First-principles data

ZnAlSbTe (space group R3m, No. 160), holes by r2SCAN with spin–orbit coupling => S (600 K, doping 1e+18 cm⁻³) 526 μV/K, S (600 K, doping 1e+19 cm⁻³) 333 μV/K, S (600 K, doping 1e+20 cm⁻³) 163 μV/K, S (600 K, doping 1e+21 cm⁻³) 56 μV/K